Computed values

Compound  Symmetry  Case  Method  Remark  Result  lab value
Ti  P6/mmm  +1% uniaxial strain along [11-20]  DFT (PBE)  -  c lattice constant 2.828 Å; theoretical density 4.613 g/cc; mean nearest-neighbor separation 2.697 Å; smallest first-neighbour distance of titanium 2.632 Å; longest Ti bond length in the first coordination shell 3.013 Å; mean strain normal to the load axis -0.256 %  unstrained Ti (P63/mmc): density = 4.5 g/cm³ (wire); unstrained Ti (ω, P6/mmm): a = 4.625, c = 2.813 Å
PbCd2SeTe2  Imm2  -  r2SCAN meta-GGA  -  lattice parameter a 4.576 Å; b 4.753 Å; c lattice constant 20.29 Å; theoretical density 5.766 g/cc; mean nearest-neighbor separation 2.812 Å; smallest first-neighbour distance of selenium 2.699 Å  -
Lu2ScAlO6  I4/m  at 3 gigapascals  r2SCAN meta-GGA  -  lattice parameter a 5.336 Å; c lattice constant 7.584 Å; theoretical density 7.965 g/cc; mean nearest-neighbor separation 1.958 Å; smallest first-neighbour distance of oxygen 1.809 Å; longest O bond length in the first coordination shell 2.303 Å  -
ZrHfCN  R3m  -  DFT (PBE)  -  formation enthalpy -1.42 eV/atom  -
InGa2AlO6  Cm  -  DFT (PBEsol)  -  smallest first-neighbour distance of aluminum 1.762 Å; longest Al bond length in the first coordination shell 1.808 Å  -
SnSi3  P3m1  biaxially strained by +1.6% in the (0001) plane  DFT (PBE)  -  calculated bandgap 0.00 eV  -
NbSi7C8  P3m1  -  PET-OMAD-S (machine-learned potential)  -  formation enthalpy -0.16 eV/atom  -
SnGe  Imm2  -  DFT (PBE)  -  atomic volume 29.8 Å³/atom  -
ScIn2GaO6  P-6m2  at 8 gigapascals  DFT (PBE)  -  change in cell volume -4.475 %  -
NbSSe  -  sheet, +1.5% uniaxial strain in its plane, at right angles to a shortest lattice vector  DFT (PBE)  doubtful  vacuum work function 5.64 eV  -
InGaS2  P-3m1  -  HSE06 hybrid DFT  -  calculated bandgap 1.93 eV  -
3R-molybdenum(IV) sulfide  R3m  biaxially strained by -1% in the (0001) plane  HSE06@PBE  -  calculated smallest valence-to-conduction band gap at the same k-point 2.427 eV  -